{"formula": "silver bismuth sulfide (AgBiS2)", "sg": "R-3m", "xc": "HSE06 + spin-orbit coupling", "undoped conductivity over relaxation time (a, 600 K) [×10¹⁸ per Ω m s]": 0.026, "undoped conductivity over relaxation time (a, 900 K) [×10¹⁸ per Ω m s]": 0.42, "undoped conductivity over relaxation time (c, 600 K) [×10¹⁸ per Ω m s]": 0.010, "undoped conductivity over relaxation time (c, 900 K) [×10¹⁸ per Ω m s]": 0.17}
{"formula": "Hg(HF)2(AsF6)2", "sg": "P-1", "xc": "r2SCAN+rVV10", "theoretical band gap [eV]": 4.46}